Computed values

According to CCSD(T)//ωB97X-D3(BJ), the gas-phase ion-pair formation e⁻ + AlMeEt → AlMe⁺ + C2H5⁻ + e⁻ (remark: not checked against measurements) has a thermochemical threshold energy at 0 K of 9.67 eV.
According to RPBE//rev-vdW-DF2, the 1:5 reaction of gaseous WO$_{2}$Cl$_{2}$ and SiH$_{2}$I$_{2}$ yielding one formula unit of solid WSi$_{2}$ plus SiCl$_{2}$(g), 2 SiO(g) and 10 HI(g) (remark: this method missed its lab check, putting depositions too far uphill) has an electronic reaction energy of 8.83 eV, a reaction free energy with each gas at 1 bar (200 °C) of 4.08 eV, a reaction free energy with each gas at 1 bar (300 °C) of 3.20 eV and a reaction free energy with each gas at 1 bar (400 °C) of 2.32 eV.
At the PBE0-D3(BJ)//ωB97X-D3(BJ) level, gaseous AlMe(nBu) (name: butyl(methyl)aluminium) shows an adiabatic ionization energy of 5.66 eV.
According to HSE06 on r²SCAN geometries, an O atom (bonded to 4 In; 2.75 Å from the defect) at interstitial H (charge +1; as a hydroxyl; nearest metals In at 2.5 Å, In at 2.5 Å, In at 2.7 Å, In at 2.8 Å and In at 2.9 Å) in amorphous In2O3 (remark: such values missed their lab check; a learned potential made the glass) has a quadrupole coupling C_Q of ¹⁷O of -2.19 MHz.
At the LC-ωPBE-D3(BJ)/SMD//B3LYP-D4 level, the aqueous reaction of OH⁻ and N(CH$_{3}$)$_{4}$⁺ with Si(NHSiH$_{3}$)$_{2}$(OH)-NHSiH$_{3}$ (a model cluster for Si3N4) that breaks the Si–N bond (3 further explicit waters, etchant at 1 mol/L, its parts already together, associative path) (remark: this method missed its lab check) shows a Gibbs energy of the reactant complex relative to the separated reactants (25 °C) of -14.5 kJ/mol, a Gibbs energy of the first transition state relative to the separated reactants (Si-O forms, 25 °C) of 46.1 kJ/mol, a Gibbs energy of the first intermediate relative to the separated reactants (adduct, 25 °C) of 17.0 kJ/mol, a Gibbs energy of the second transition state relative to the separated reactants (H transfer, 25 °C) of 45.7 kJ/mol, a Gibbs energy of the second intermediate relative to the separated reactants (adduct, 25 °C) of 41.5 kJ/mol and a Gibbs energy of the product complex relative to the separated reactants (25 °C) of -35.2 kJ/mol.
According to DFT (LDA), Ca-Zr co-doped wurtzite AlN with 4.17% Ca and 4.17% Zr on the cation sites (stress-free, one quasi-random Al44Ca2Zr2N48 cell) has a longitudinal sound speed along c at open circuit of 10.06 km/s.
According to B2GP-PLYP-D3(BJ)//ωB97X-D3(BJ), the gas-phase ion-pair formation e⁻ + WF2(NH2) → WF(NH2)⁺ + F⁻ + e⁻ (remark: not checked against measurements; a ground state's spin is unsure) has a thermochemical threshold energy at 0 K of 9.88 eV.
According to r²SCAN+rVV10, the reaction Si-N + HF → Si-F + H-N of one molecule with one Si-N bond in silicon-rich amorphous SiN:H network in which H makes up 13% of the atoms (Si$_{52}$N$_{56}$H$_{16}$ cell) (at one 1.79 Å bond picked for a low product, with the attacked Si bonded to 3 N and 1 Si, and the leaving N to 3 Si at angles of 111° and 128° to the bond, at the transition state) (remark: the glass is a bond-switching model; the highest of 2 saddles) has a Bader charge of the attacked Si of 1.87 e, a Bader charge of the leaving N of -2.11 e, a Bader charge of the molecule's F of -0.81 e and a Bader charge of the transferred H of 0.57 e.
At the DFT-PBEsol level, the band of the C-H stretch of CH3 bonded to N (the 2nd highest in wavenumber of 4 such; one mode per cell) at the reacting site after the step N-H* + Hf(NEtMe)4 → N-Hf(NEtMe)3* + HNEtMe on β-Si$_{3}$N$_{4}$(0001) surface terminated with 6.0 NH$_{2}$ and 6.0 NH per nm² (1.5 nm² cell) (remark: the product may have lower forms) shows a mean length of the stretching bonds of 1.105 Å.
At the r²SCAN+rVV10 level, wurtzite ZnO with S on 4.17% of the anion sites (stress-free, Zn48O46S2 cell) (remark: not checked against measurements) shows a static permittivity perpendicular to c (at fixed strain) of 8.85 and a static permittivity along c (at fixed strain) of 9.72.
At the rev-vdW-DF2 level, the reaction Mo(acac)* + O* → Mo(CH3C(O)CHC(CH2)O)* + OH* on Mo(111) (acac: acetylacetonate) (remark: this method missed its lab check) shows an activation barrier from the separately adsorbed reactants of 0.83 eV.
At the r²SCAN+rVV10 level, Pca2₁ ZrO$_{2}$ with 6.25% Lu on cation sites, compensated by vacancies on 1.56% of O sites ((111) film at 0% biaxial strain, one quasi-random Zr30Lu2O63 cell) shows a density of 6.221 g/cm³ and an effective polar phonon frequency of 301 cm-1.
According to HISS, an O vacancy in amorphous In-Ga-Zn oxide (In:Ga:Zn = 1:2:1) (remark: a learned potential made the glass; not checked against measurements) has a standard deviation over sites of the transition level (+2/0) of 0.39 eV, a standard deviation over sites of the transition level (+2/0, after any downhill hop at each charge) of 0.40 eV and a standard deviation over sites of the transition level (+2/0, with both charges kept at one site) of 0.36 eV.
According to r²SCAN+rVV10//rev-vdW-DF2, scission of CH$_{3}$C(CH$_{2}$)NC(CH$_{3}$)NC(CH$_{2}$)CH$_{2}$* into CH$_{2}$C(CH$_{2}$)NC(CH$_{3}$)NC(CH$_{2}$)CH$_{2}$* and H* on the (100) face of the δ phase of Ni$_{2}$Si terminated by Ni (axes b < a < c) (remark: the same calculation in rev-vdW-DF2 missed its lab check) has an activation barrier from the adsorbed reactant of 0.73 eV.
At the RPBE + defect scattering theory level, substitutional selenium ($\mathrm{Se_{W}}$) in W (space group Im$\bar{3}$m, #229) (remark: spin-orbit coupling would change it) shows a residual resistivity in the dilute limit of 9.59 μΩ cm per at.%.
According to transition-state theory on r²SCAN+rVV10 (no better than guessing on published processes), the initial uptake of methylsilane with no inhibitor on bare Si(100), with buckled dimers (p(2×2)) versus dried amorphous SiO2, with strained, exposed Si and 1.4 free OH per nm² (precursor at 10 Pa) (remark: this method missed its lab check on sticking probabilities; first steps on ideal surfaces, not a film's selectivity; one patch of a glass that a learned potential made; the slab has a lower form; this approach missed its lab check on selectivity; uptake on bare Si may be too low) has a log10 of the uptake rate on bare Si over that on dried SiO2 (400 °C) of 3.3.
At the transition-state theory on r²SCAN+rVV10 level, the reaction Si-H + H2O → Si-OH + H2 of one molecule with one Si-H bond in hydrogenated amorphous silicon carbonitride (SiCN:H) with 39% H (modelled as Si36N22C28H54) (at one 1.48 Å bond picked for a low product, with the attacked Si bonded to 2 H, 1 N and 1 C, and the leaving H to 1 Si) (remark: not checked against measurements; the glass is a bond-switching model; no tunnelling or back reaction) shows a log10 of the prefactor in s⁻¹ (including the zero-point term, 25 °C) of 12.6, a log10 of the rate constant in s⁻¹ (once the molecule is beside the bond, 400 °C) of -0.7, a log10 of the rate per bond in s⁻¹ (in equilibrium with the gas at 1 bar, 400 °C) of -3.7, a log10 of the prefactor in s⁻¹ (including the zero-point term, 400 °C) of 11.5, a log10 of the rate constant in s⁻¹ (once the molecule is beside the bond, 900 °C) of 4.1 and a log10 of the rate per bond in s⁻¹ (in equilibrium with the gas at 1 bar, 900 °C) of 0.3.
At the DFT-HSE06 level, F_i in a-Ga-Zn-O (Ga:Zn = 5:1) (at a site where it rests at charge -1 as a fluoride ion, with F bonded to Ga at 1.87 Å, Fermi level at the conduction band minimum, against ½F2) (remark: a learned potential made the glass; not checked against measurements; one site in one model) shows a formation energy (charge -1) of -3.55 eV.
According to scalar-relativistic LDA, the isolated neutral Ta–Ir diatomic system (lowest electronic state found, classical scattering by the repulsive part of the potential, by centre-of-mass energy) (remark: not checked against measurements) has a momentum-transfer cross section (at 100 eV) of 4.99 Å², a momentum-transfer cross section (at 300 eV) of 3.48 Å², a momentum-transfer cross section (at 1000 eV) of 2.14 Å² and a momentum-transfer cross section (at 3000 eV) of 1.28 Å².
According to transition-state theory on ωB97M-V//r²SCAN+rVV10, the reaction O-H* + MoO2Cl2 → O-MoOCl2(OH)* at a full inhibitor layer of acetic acid (bound by AcOH + OH* → C2H3O2* + H2O; 3.9 per nm²), less one molecule per cell, on amorphous Ta$_{2}$O$_{5}$ with 4.7 OH/nm² (1.27 nm² cell, gas at 10 Pa) (remark: not checked against measurements; from a constrained structure, not a true saddle; one patch of a glass that a learned potential made; other bonds change too; the product can fall back, so it assumes a further step that takes 1 s; the slab has a lower form; with estimated vibrations) has a log10 of the net rate per site in s⁻¹, ignoring competing reactions (250 °C) of -6.7, a log10 of the net rate per site in s⁻¹, ignoring competing reactions (400 °C) of -6.3 and a log10 of the net rate per site in s⁻¹, ignoring competing reactions (550 °C) of -7.6.
At the scalar-relativistic LDA level, an isolated pair of neutral Na and Ge atoms (lowest electronic state found, relative to the separate atoms) (remark: not checked against measurements) shows an interaction energy (1 Å apart) of 54.89 eV, an interaction energy (1.1 Å apart) of 35.10 eV, an interaction energy (1.2 Å apart) of 23.21 eV, an interaction energy (1.3 Å apart) of 15.80 eV, an interaction energy (1.4 Å apart) of 10.92 eV and an interaction energy (1.5 Å apart) of 7.489 eV.
At the r²SCAN-D4/SMD//B3LYP-D4 with no outer waters level, the aqueous conversion of [TiOF(H2O)4]⁺ (distorted octahedral, singlet) to [TiF(OH)2(H2O)2]⁺ (trigonal bipyramidal, singlet) (balanced by liquid water) (remark: not checked against measurements) shows a standard Gibbs energy change at 25 °C of 9.0 kJ/mol.
According to DFT-HSE06, a vacancy–hydrogen defect pair ($\mathrm{V_{O}}$–$\mathrm{H_{i}}$) in low quartz (SiO$_{2}$) (in its lowest form at each charge) (remark: not checked against measurements) has a transition level above valence band (+1/-1) of 5.21 eV, a pressure coefficient of the transition level's height above the valence band (+1/-1) of 14 meV/GPa and a pressure coefficient of the transition level's depth below the conduction band (+1/-1) of 91 meV/GPa.
According to r²SCAN+rVV10, Ir_2 cluster supported on a WS$_{2}$ monolayer (lowest form found, unreacted with the surface) (remark: this method missed its lab check; rests on an intact structure that is metastable against reacting with the surface) has a binding energy per atom against isolated adatoms (positive if bound) of 0.49 eV, an energy to detach one atom as an isolated adatom of 0.97 eV, an energy per atom relative to the bulk metal of 4.29 eV and a binding energy per atom against free atoms (positive if bound) of 3.29 eV.